PET-OMAD-S (machine-learned potential) run on MgCd2HgS2Se2 in Pm, no. 6 finished: volume = 26.0 Å³ per atom